DFT results

According to SG4, rocksalt indium monoselenide has a volume of 24.3 Å³/atom.
According to hybrid DFT (HSE06), AlCo$_{2}$YZr [Imm2] (remark: doubtful: it includes the strain energy of another functional's geometry) has a formation energy of -0.14 eV/atom.
According to DFT (r2SCAN), TaNb2WGa2 [P4mm] (1 + 1 superlattice) has a density of 11.44 g/cm³, a mean distance to the nearest neighbour of 2.793 Å, a lattice constant a of 3.392 Å, a lattice constant c of 8.701 Å, a mean distance from Ta to its 10 nearest neighbours of 2.842 Å and a mean distance from W to its 10 nearest neighbours of 2.798 Å.
According to r2SCAN+SOC, AsCdFr [P$\bar{6}$m2] has a volume of 36.2 Å³/atom.
At the PET-OMat-S (machine-learned potential) level, Mo$_{5}$Nb$_{2}$W$_{5}$ [P2/c] (m/n superlattice, m = 2, n = 2) shows a volume of 16.3 Å³/atom.
At the DFT (LDA) level, AsPRb$_{2}$Zn$_{2}$ [P$\bar{6}$m2] (m/n superlattice, m = 1, n = 1) shows a formation energy of -0.44 eV/atom.
According to HSEsol, Ti2Al3Pt3 [R-3m] (1 + 1 superlattice) has a density of states within about 0.4 eV of the Fermi level of 0.401 states/eV per atom.
At the hybrid DFT (HSE06) level, AuCsHgSeTe [Pmma] (m/n superlattice, m = 2, n = 2) shows a mean distance from Se to its 3 nearest neighbours of 2.633 Å.